Simulation summary

hybrid DFT (HSE06) run on C2H7Cl2MnNO2 (#15) finished: calculated bandgap energy = 5.3 eV